Computed values

r2SCAN run on AgCuGeHgTe4(112) slab (space group No. 82) finished: surface energy = 0.34 J/m2